Computed values

* Ba4Se3O (Pm-3m): PBEsol direction-averaged hole mass mh (harmonic mean) 1.168 m_0, Hill-averaged shear modulus GH 25.01 GPa, Hill Young's modulus EH 63.03 GPa, Γ-point frequency of the computational cell's topmost phonon branch 144.5 1/cm, ν_VRH 0.260, longitudinal wave velocity of the polycrystalline aggregate 3.879 km/s
* MgZnO2 (P-6m2): PBEsol bulk modulus B0 144 GPa